Task: estimate the PET-OMat-S (machine-learned potential) result for Li2CaBr4 [C2/m].
Answer: energy of formation -1.89 eV per atom